TiSi(101)/Si(001) interface with Zr substituted for Ti, at a coverage of 1.69 × 10¹⁴ atoms cm⁻² / r2SCAN meta-GGA (remark: an idealized interface; this method failed its lab check) / E_rel of an interstitial in bulk Si vs. the main interface site: 3.73 eV / energy change on moving the impurity from the main interface site to the Ti site in the first atomic layer of TiSi: 0.08 eV / substitutional impurity energy on the titanium site in the second atomic plane of TiSi, referenced to the principal interface site: 0.27 eV / energy difference (Ti site in the 3rd atomic plane of TiSi minus main interface site): 0.00 eV / dopant energy on the Ti sublattice deep inside TiSi, relative to the primary interface site: 0.04 eV
AlP/GaAs heterojunction grown on GaAs(001) / HSE06 + SOC / conduction band lineup (second layer measured from the first layer): 0.337 eV / valence band lineup (first layer measured from the second layer): -0.919 eV / calculated E_g(first layer): 1.886 eV / calculated E_g(second layer): 1.304 eV
amorphous Ti0.6Ca0.4O1.6/1L-MoS2 interface / dielectric-dependent PBE0 (remark: a learned potential made the glass; this method failed its lab check) / calculated gate dielectric bandgap: 5.488 eV
P4/mbm KAlF4(102)/I-42d AgAlS2(110) interface / r2SCAN+rVV10 / W_sep: 0.47 J m⁻² / closest atomic contact across the interface: 1.77 angstrom / interfacial dipole: -1.65 eV
Fm-3m CdF2(111) on Fm-3m CaF2(111) / r2SCAN+rVV10 / W_sep: 1.25 J m⁻² / minimum atom–atom separation across the interface: 2.32 angstrom / interfacial dipole: 0.19 eV
W3Tl/amorphous HfO2 interface / r2SCAN meta-GGA (remark: a learned potential made the glass) / metal work function after separation from the dielectric: 4.211 eV / unrelaxed work of adhesion: 0.892 J m⁻²
Pmc21 AlGaN2(010) [wurtzite (10-10)]/C2/m HgCdO2(100) interface / r2SCAN+rVV10 / W_sep: 1.01 J m⁻² / closest atomic contact across the interface: 1.92 angstrom / interfacial dipole: 0.29 eV
P-3m1 Ca(OH)2(0001)/1L-InSe interface / r2SCAN+rVV10 (remark: this method missed its lab check) / out-of-plane static dielectric constant of the film: 4.30